Calculated properties

wurtzite zinc monoxide, Zn monovacancy (VZn), charge -1, spin 1/2, about Cs symmetry, nucleus: Zn with 4 O at 1.94 to 2.00 Å, 2.0 Å from the atom with the most spin, mean of 2 alike
functional: DD-PBE0 on HSE06 geometries
remark: the isotropic part lacks core polarization
isotropic part of the zinc-67 hyperfine coupling: -18.5 MHz
⁶⁷Zn anisotropic hyperfine constant b (A∥ = a + 2b): -1.76 MHz

indium gallium zinc oxide (InGaZnO4) [P2/m], Sn replacing In complexed with a Ga monovacancy (SnIn–VGa), Ga and Zn ordered in rows, charge -1, spin 1/2, on the In site with 6 O at a mean 2.19 Å, about C1 symmetry, nucleus: Zn with 4 O at 1.94 to 2.00 Å, 1.97 Å from the atom with the most spin
functional: HSE06 hybrid DFT
remark: the isotropic part lacks core polarization
isotropic part of the zinc-67 hyperfine coupling: -17.9 MHz
⁶⁷Zn anisotropic hyperfine constant b (A∥ = a + 2b): -1.83 MHz